Calculations on gaseous Hf(OMe)3 (name: trimethoxohafnium) with PBE0-D3(BJ)//ωB97X-D3(BJ) (remark: not checked against measurements) yield a vertical ionization energy of 6.28 eV, an IP_ad of 5.97 eV, a vertical electron affinity (VEA) of 0.24 eV, an adiabatic electron affinity (EA_a) of 0.29 eV and a first VDE of the corresponding monoanion of 0.31 eV.
With B2GP-PLYP-D3(BJ)//ωB97X-D3(BJ), we obtain for gaseous WCl5(NEtMe) (name: pentachloro(ethylmethylamido)tungsten) (remark: not checked against measurements) a vertical ionization energy of 9.60 eV, a vertical electron affinity (VEA) of 3.16 eV, an adiabatic electron affinity (EA_a) of 3.37 eV and a first VDE of the corresponding monoanion of 3.46 eV.
With r2SCAN-D4//ωB97X-D3(BJ), we obtain for gaseous AlMe(iBu) (name: isobutyl(methyl)aluminium) (remark: not checked against measurements) a vertical ionization energy of 6.80 eV, a vertical electron affinity (VEA) of 0.45 eV, an adiabatic electron affinity (EA_a) of 0.82 eV and a first VDE of the corresponding monoanion of 1.06 eV.
With B2GP-PLYP-D3(BJ)//ωB97X-D3(BJ), we obtain for gaseous Me2C=CH2 (name: isobutene) a vertical ionization energy of 9.35 eV and an IP_ad of 8.98 eV.
Calculations on gaseous HfCl2(OEt) (name: dichloro(ethoxo)hafnium) with PBE0-D3(BJ)//ωB97X-D3(BJ) (remark: not checked against measurements) yield a vertical ionization energy of 7.34 eV, an IP_ad of 7.02 eV, a vertical electron affinity (VEA) of 0.80 eV, an adiabatic electron affinity (EA_a) of 0.83 eV and a first VDE of the corresponding monoanion of 0.93 eV.
With CCSD(T)//ωB97X-D3(BJ), we obtain for gaseous SiFCl3 (name: trichlorofluorosilane) a vertical ionization energy of 12.27 eV, an IP_ad of 11.77 eV and an adiabatic electron affinity (EA_a) of 0.49 eV.
With B2GP-PLYP-D3(BJ)//ωB97X-D3(BJ), we obtain for gaseous SbBr2(NH2) (name: amidodibromoantimony) (remark: not checked against measurements) a vertical ionization energy of 9.74 eV, an IP_ad of 9.17 eV, a vertical electron affinity (VEA) of 0.28 eV, an adiabatic electron affinity (EA_a) of 1.78 eV and a first VDE of the corresponding monoanion of 2.89 eV.
Calculations on gaseous SeCl(NEtMe) (name: chloro(ethylmethylamido)selenium) with ωB97M-V//ωB97X-D3(BJ) (remark: not checked against measurements) yield a vertical ionization energy of 8.68 eV and an adiabatic electron affinity (anion is a weakly bound complex of fragments) of 1.69 eV.